Task: estimate the r2SCAN+rVV10 result for Zn3AlAs3 (P3m1).
Answer: magnetization M 0.0 μ_B/atom

Q: What does r2SCAN+rVV10 give for Ge2S3F2 (Pnma, no. 62)?
A: The magnetization M is 0.0 μ_B/atom.

Task: estimate the hybrid DFT (HSE06) result for Cu5FeSc6O13 (P-6m2, no. 187).
Answer: magnetization M 0.0 μ_B/atom

Task: estimate the DFT (r2SCAN) result for Ta2Zn4N (R-3m, no. 166).
Answer: magnetization M 0.0 μ_B/atom

Task: estimate the DFT (r2SCAN) result for Ba3IrO5 (P4212, no. 90).
Answer: magnetization M 0.0 μ_B/atom

Q: What does r2SCAN+rVV10 give for CdGaAsO (P63, no. 173)?
A: The magnetization M is 0.0 μ_B/atom.

Q: What does DFT (r2SCAN) give for ScMoF6 (Fm-3m, no. 225)?
A: The magnetization M is 0.0 μ_B/atom.

Q: What does DFT (r2SCAN) give for TaFeAl2 (P3m1, no. 156)?
A: The magnetization M is 0.0 μ_B/atom.